{"formula": "orthorhombic AgInSe₂", "xc": "r²SCAN+rVV10", "mean Bader basin volume (Ag) [Å³]": 23.9, "mean Bader basin volume (In) [Å³]": 21.1, "mean Bader basin volume (Se) [Å³]": 32.7}